Calculated properties

ScSnSe2I (I-4m2), +2% uniaxial strain along [001] / DFT (PBE) / cell parameter a: 4.465 Å / lattice constant c: 17.29 Å / crystal density: 4.323 g/cc / avg. NN distance r_NN: 2.793 Å / shortest Sc nearest-neighbour distance: 2.617 Å / maximum first-shell bond length around scandium: 2.617 Å
low cristobalite (silicon dioxide), at p = 10 GPa / DFT (PBEsol) / cell parameter a: 4.587 Å / lattice constant c: 6.115 Å / crystal density: 3.102 g/cc / avg. NN distance r_NN: 1.624 Å / shortest Si nearest-neighbour distance: 1.624 Å / maximum first-shell bond length around silicon: 1.630 Å [lab value: SiO2 (cristobalite, P41212) at ambient pressure: density 2.26 g/cm³ (X-ray density, phase in fly ash sintered at 1200 C, X-ray diffraction); SiO2 (α cristobalite, P41212) at ambient pressure: a = 4.97, c = 6.92 Å]
ScGaAlN3 (P3m1) / DFT (PBEsol) / cell parameter a: 3.225 Å / lattice constant c: 7.992 Å / crystal density: 4.237 g/cc / avg. NN distance r_NN: 1.949 Å
CuMn2NiTi8 (P4/mmm, tetragonal) / DFT (PBE) / cell parameter a: 3.007 Å / lattice constant c: 19.59 Å